DFT results

We ran DD-r2SCANH on GeS2 [I-42d] and found that its theoretical lowest direct bandgap is 4.312 eV.